[r2SCAN+rVV10] orthorhombic ZnAl₄As₂Se₄ (C222): bulk modulus K = 56 GPa
[r2SCAN+U] Y11W12SbO48 (Cm): bulk modulus K = 190 GPa
[r2SCAN meta-GGA] YTcSi3 (I4mm): net magnetic moment μ = 0.00 μB/atom
[r2SCAN+rVV10] trigonal AcO (P-3m1): bulk modulus K = 51 GPa
[r2SCAN meta-GGA] monoclinic TlMg₅Cd₂AlSe₈ (P2₁/m): net magnetic moment μ = 0.00 μB/atom
[a fit to the RPA's screening (on r2SCAN's bands)] Ba3Cd2As2S2 (R-3m): range-separation parameter = 1.20 Å⁻¹
[r2SCAN meta-GGA] VMoC2 (P63/mmc): volume = 9.9 Å^3/atom
[r2SCAN meta-GGA] monoclinic TlBa₂ReO₆ (P2₁/c): shear modulus = 24 GPa, Young's modulus E = 64 GPa
[HSE06 hybrid DFT] tetragonal CsCu₂NbO₄ (I4/mcm): calculated band gap = 3.64 eV
[r2SCAN meta-GGA] Sc6SiSe5 (C2/m): net magnetic moment μ = 0.00 μB/atom
[HSE06 hybrid DFT] monoclinic Rb₂LuScO₄ (C2/m): calculated band gap = 4.93 eV
[r2SCAN+U+rVV10] triclinic Mn₂GeSi₄O₁₂ (P1): bulk modulus K = 80 GPa
[r2SCAN+rVV10] tetragonal InAlSi₂Te₆ (I4/mcm): volume = 34.3 Å^3/atom
[r2SCAN+rVV10] monoclinic LaGaTe₂(011) slab (P2₁/m): surface energy σ = 0.56 J m⁻²
[HSE06 hybrid DFT] triclinic CuMgF₆ (P-1): calculated band gap = 1.77 eV
[r2SCAN meta-GGA] Ni6PtSb (Fm-3m): density = 11.29 g/cm³, cohesive energy = 4.57 eV/atom, density of states at the Fermi level = 0.76 per eV per atom
[r2SCAN+rVV10] orthorhombic RbAg₂NbS₄(001) slab (I222): surface energy σ = 0.28 J m⁻²
[r2SCAN meta-GGA] orthorhombic W₁₆Mo₁₅Ru (Immm): formation energy from the elements = 0.02 eV/atom
[r2SCAN meta-GGA] monoclinic SnTa₄O₁₁(100) slab (P2/c): E_vac − E_VBM = 6.47 eV
[r2SCAN+D4] monoclinic BiAl₅Si₂Te₄ (C2/m): shear modulus = 17 GPa, Young's modulus E = 43 GPa
[a learned potential, on a structure that the potential relaxed and DFT didn't] monoclinic Y₂Zr₇P₁₀ (C2/m): volume after relaxation with a machine-learning interatomic potential instead of DFT = 19.53 Å^3/atom, energy of formation ΔEf from a machine-learned interatomic potential at the geometry optimized with that potential rather than DFT = -1.441 eV/atom, ML-potential decomposition energy (negative if stable, structure relaxed by the potential and not by DFT) = 86 meV per atom
[r2SCAN meta-GGA] trigonal FeCo₂Pd₆ (P-31m): bulk modulus K = 182 GPa
[r2SCAN meta-GGA] V2W4B2C5 (P-6m2), (20-23) surface: surface energy σ = 3.30 J m⁻²
[r2SCAN meta-GGA] tetragonal PtSO₄(101) slab (P4₂/m), on: cation: CO adsorption energy at a metal or metalloid cation site = -3.16 eV, H₂O adsorption energy at a metal or metalloid cation site = -2.06 eV, CO adsorption energy minus H₂O adsorption energy on a metal/metalloid cation = -1.10 eV